First-principles data

zirconium tin sulfide (ZrSn₂S₆), 2D sheet by LAK => ionization potential (IP) 7.15 eV
Sn2Ge2P2IBr, sheet, -0.75% biaxial strain in its plane by DFT-PBE (remark: doubtful) => ionization potential (IP) 5.14 eV
SiV2MoO10, sheet, +0.75% uniaxial strain in its plane, at right angles to a shortest lattice vector by DFT (LDA) => ionization potential (IP) 8.52 eV
PdPtS₂Se₂, 2D sheet, uniaxial Δa/a0 = +1.5%, with a the shortest lattice vector by DFT-PBE => ionization potential (IP) 5.36 eV
InSb₃Te₆, 2D sheet by HSE06@PBE (remark: doubtful) => ionization potential (IP) 5.02 eV
MgSnS2, sheet, +1% uniaxial strain along a shortest lattice vector by DFT-PBE (remark: doubtful) => ionization potential (IP) 6.17 eV
GaSe, sheet, +2.4% biaxial strain in its plane by DFT-PBEsol => ionization potential (IP) 5.76 eV
BiSbS3, sheet by DFT-PBE => ionization potential (IP) 5.89 eV
BiNbS₂Se₂, 2D sheet, under an in-plane biaxial strain of +4.5% by DFT-PBE (remark: doubtful) => ionization potential (IP) 6.01 eV
WMoSe4, sheet by rev-vdW-DF2 => ionization potential (IP) 5.36 eV
BiInSeTe₂, 2D sheet by DFT-PBE (remark: doubtful) => ionization potential (IP) 5.56 eV
H₆Na₂O₆Sn, 2D sheet by DFT-PBE => ionization potential (IP) 5.91 eV
ClPW, 2D sheet, under an in-plane biaxial strain of +1% by DFT-PBEsol (remark: doubtful) => ionization potential (IP) 6.35 eV
FIPb, 2D sheet, under an in-plane biaxial strain of -1.5% by DFT-PBE => ionization potential (IP) 6.48 eV
Ga₆S₃Se₂Te, 2D sheet, ε = +1.6% along the shortest lattice translation, zero transverse strain by HSE06@PBE (remark: doubtful) => ionization potential (IP) 6.48 eV
germanium selenide, 2D sheet, under an in-plane biaxial strain of +3% by HSE06@PBE => ionization potential (IP) 4.89 eV
As₄I₃P₃, 2D sheet, under an in-plane biaxial strain of +1% by HSE06@PBE (remark: doubtful) => ionization potential (IP) 5.63 eV
cadmium iodide, 2D sheet, under an in-plane biaxial strain of +4% by DFT-PBEsol => ionization potential (IP) 6.54 eV
ordered W₀.₅Mo₀.₅S₂, 2D sheet, uniaxially strained in-plane by +3%, normal to a shortest lattice vector, remaining dimensions unchanged by vdW-DF => ionization potential (IP) 5.78 eV
MnSb2F12, sheet, +0.75% uniaxial strain in its plane, at right angles to a shortest lattice vector by DFT-PBEsol => ionization potential (IP) 7.90 eV
ordered GeS₀.₅Se₀.₅, 2D sheet, under an in-plane biaxial strain of +1.2% by HSE06@PBE => ionization potential (IP) 5.11 eV
hafnium diselenide, 2D sheet by SCAN => ionization potential (IP) 5.89 eV
HO₃PSn, 2D sheet, uniaxially strained in-plane by +2.25%, normal to a shortest lattice vector by DFT-PBEsol => ionization potential (IP) 6.07 eV
PbSe, sheet, +4.8% biaxial strain in its plane by HSE06@PBE => ionization potential (IP) 5.16 eV
SnGeBi4Te8, sheet, +2% uniaxial strain in its plane, at right angles to a shortest lattice vector by HSEsol (remark: doubtful: the k-points may have missed a band edge, or a crossing of bands) => ionization potential (IP) 5.50 eV
In₄S₂SeTe, 2D sheet by r²SCAN+D4 (remark: doubtful) => ionization potential (IP) 5.89 eV
ordered MoSe₀.₅Te₁.₅, 2D sheet, uniaxially strained in-plane by -0.5%, normal to a shortest lattice vector by DFT-r2SCAN (remark: doubtful) => ionization potential (IP) 4.91 eV
CdH₄MgO₄, 2D sheet, under an in-plane biaxial strain of +2% by DFT-PBE => ionization potential (IP) 4.25 eV
GST124, 2D sheet, uniaxially strained in-plane by +1%, normal to a shortest lattice vector, remaining dimensions unchanged by rSCAN (remark: doubtful) => ionization potential (IP) 4.75 eV
BiSbSeTe2, sheet by DFT-PBE (remark: doubtful) => ionization potential (IP) 5.07 eV
Ga₄SSeTe₂, 2D sheet, uniaxial Δa/a0 = +2%, with a the shortest lattice vector by DFT-PBEsol (remark: doubtful) => ionization potential (IP) 5.58 eV
gold(I) chloride, 2D sheet by DFT (LDA) => ionization potential (IP) 5.58 eV